At the PBEsol level, Ti2FeIr2PdZnGa (I212121) (-2.4% uniaxial strain along [100]) shows a longest distance from Zn to its first shell of neighbours of 3.424 Å and a mean transverse strain of 0.842 %.